First-principles data

Si dangling bond (backed by three O) with added Cl near the interface of SiO2 on Si0.5Ge0.5(001) strained to Si, 3.2 Å into the amorphous SiO2 from interface 2 / HSE06 (remark: one site in one model; shallow levels aren't counted; a lower structure may be missing) / stable charge across the gap of Si0.5Ge0.5: 0.00 e